Calculated properties

We ran r2SCAN+rVV10 on NaSCN·2H2O in P-1 and found that its volume is 12 Å³/atom.

When Rb₃CeAc₂O₆ in C2/m is calculated with r2SCAN+U, the volume is 21 Å³/atom.